First-principles data

| compound | space group | case | method | remark | result |
|---|---|---|---|---|---|
| Zn4S3Se | P-4m2, #115 | pressure: 8 GPa | r2SCAN meta-GGA | - | softest optical mode frequency at q = 0 (negative if unstable) 61.36 cm⁻¹; average ε∞ 5.688; directionally averaged long-wavelength refractive index 2.385; linear birefringence (e-ray index minus o-ray index) -0.003 |
| Cd2Mn3SSe4 | R3m, #160 | - | MACE-MPA-0 (machine-learned potential) | not the ground state | c44 11.49 GPa; Poisson's ratio νH in the Hill approximation 0.359; polycrystalline longitudinal sound velocity 3.704 km/s; polycrystalline shear wave velocity 1.735 km/s; elastic Debye temperature θD 193.4 K |
| Na3ClBr2 | P-3m1 | - | DFT (PBEsol) | - | directionally averaged hole effective mass (harmonic mean) 1.075 mₑ; arithmetic mean of the Voigt and Reuss shear moduli 13.20 GPa; Young's modulus E in the Hill approximation 33.30 GPa; c11 39.95 GPa; c12 13.56 GPa |
| scandium gallium aluminum nitride ScGaAl2N4 | P4mm, #99 | pressure: 2 GPa | mBJ | - | theoretical direct band gap 1.692 eV |
| La-Co-Sn compound La2CoSn | R3m, #160 | - | r2SCAN meta-GGA | - | lattice constant a 4.618 angstrom; c-axis lattice parameter 16.59 angstrom; density ρ 7.406 g cm⁻³; nearest-neighbor distance averaged over all atoms 2.894 angstrom |
| TiSi2C3 | P63mc, #186 | - | GLLB-SC | - | directionally averaged hole effective mass (harmonic mean) 0.618 mₑ |
| In2AlGa2P4As | Cm, #8 | - | HSE06 hybrid DFT | doubtful: it includes the strain energy of another functional's geometry | enthalpy of mixing ΔH_mix from the Imm2 end members In2Al3P4As and In2Ga3P4As -0.938 meV atom⁻¹ |
| Zr2TiCu | P4/mmm | - | DFT-LDA | - | E_f -0.08 eV per atom |
| Ta4CN3 | P2/m, #10 | - | MACE-MPA-0 (machine-learned potential) | - | E_f -0.96 eV per atom |
| barium titanium tin selenide Ba2TiSnSe6 | Fm-3m, #225 | - | DFT (PBEsol) | without LO-TO splitting | highest Γ-point phonon frequency 232 cm⁻¹ |
| W-Ru-Cu compound W2RuCu | Cmmm, #65 | lattice parameters set to W2RuPt values | r2SCAN meta-GGA | - | average DOS within approximately ±0.2 eV of the Fermi level 0.586 states/eV per atom; ħω_p (directional average) 5.625 eV; direction-averaged ρλ 9.671 10⁻¹⁶ Ω m² |
| Sr-Al-Bi compound SrAl2Bi2 | P63/mmc, #194 | - | DFT (PBEsol) | - | E_f -0.25 eV per atom |
| Rb2Ca2SbBi | P4mm | -1.5% uniaxial strain along [100] | LDA (VWN) | - | theoretical direct band gap 1.092 eV |
| Pd-Fe compound Pd2Fe7 | P-31m, #162 | - | TM | - | average DOS within approximately ±0.2 eV of the Fermi level 0.720 states/eV per atom; degree of spin polarisation around EF -62.22 %; highest spin magnetic moment among all atomic sites 2.756 Bohr magnetons |
| HgBe2SSe2 | P3m1 | - | MS-B86bl | - | E_f -0.53 eV per atom |
| Ag2SiSe2Te | Cmc21, #36 | - | r2SCAN meta-GGA | without LO-TO splitting | highest Γ-point phonon frequency 435 cm⁻¹ |